Simulation summary

Compound	System	Functional	Remark	Computed doping-induced band gap change between the host-like band edges [eV]
2H-phase WSe2 (P63/mmc) with 2.08% P-for-Se substitution (dopant concentration 6.7×10²⁰ cm⁻³)	bulk layered crystal, periodic array of neutral dopants, at the undoped r2SCAN+rVV10 lattice, no spin-orbit coupling	r²SCAN on r²SCAN+rVV10 geometries	the same calculation in HSE06 missed its lab check	-0.084
SiGe (F-43m) at a substitutional Pb doping level of 3.7×10²⁰ cm⁻³ (Si-site dopant fraction x = 1.56%)	long-range-ordered alloy, regularly spaced neutral dopants, constrained to the pristine r2SCAN cell, no SO coupling	HSE06 on r²SCAN geometries	this method missed its lab check	-0.039